First-principles data

Q: What does HSE06 on r2SCAN geometries give for an In atom (bonded to 5 O and 1 H; to 6 O without the defect; 2.35 Å from the defect) at an O vacancy holding one H (charge -1; as H on metal; the missing O was bonded to 3 In and 1 Ga; nearest metals Ga at 1.5 Å, Zn at 1.9 Å, Ga at 2.2 Å, Zn at 3.2 Å and Ga at 3.3 Å) in InGaZnO4 in the amorphous phase (remark: such values missed their lab check, which had only other elements; a learned potential made the glass; metals trap two of the electrons, and in HSE06 such forms are almost never as stable as charge +1)?
A: The quadrupole coupling constant C_Q of ¹¹⁵In is -196 MHz.